DFT results

La2RuSn4 [Amm2] / r²SCAN / unscreened Drude plasma frequency ħω_p: 2.76 eV / smallest principal Drude plasma energy ħω_p: 1.87 eV / lowest plasmon energy ħω_pl: 12.85 eV / solar absorptivity of the opaque material: 48 % / VLT (10 nm film): 27 % / hyperbolic bandwidth: 0.00 eV
SmB2C2 [P4/mbm] / r²SCAN / compression modulus: 183 GPa
CaIn5 [Immm] / r²SCAN / compression modulus: 43 GPa
MgRh3Zn4 [P4/mmm] / r²SCAN / volume-normalised absorption cross-section of a small spherical particle in water over 400–700 nm: 22 μm²/μm³ / volume-normalised absorption cross-section of a small spherical particle in water over 700–1350 nm: 5.3 μm²/μm³
Rb5YO4 [Pmmn] / r²SCAN+rVV10 / formation energy: -1.85 eV/atom
CaLaGe3 [Cmcm] / r²SCAN / Ge–Ge nearest-neighbor distance: 2.51 Å / shortest Ca–Ge distance: 3.06 Å / shortest La–Ge distance: 3.27 Å
Y2B3C2 [Cmmm] / r²SCAN / Re(ε) at 633 nm: 0.51 / optical dielectric constant (imaginary part, 633 nm): 8.0
CaLaCuTe2Se [Cmcm] / r²SCAN+rVV10 / electric field gradient Vzz at Ca: -1.37 ×10²¹ V/m² / Ca quadrupolar asymmetry parameter ηQ: 0.73 / magnitude of e²qQ/h at the Ca site: 1.36 MHz / frequency of the uppermost Ca NQR line: 0.274 MHz / electric field gradient Vzz at La: -2.61 ×10²¹ V/m² / La quadrupolar asymmetry parameter ηQ: 0.10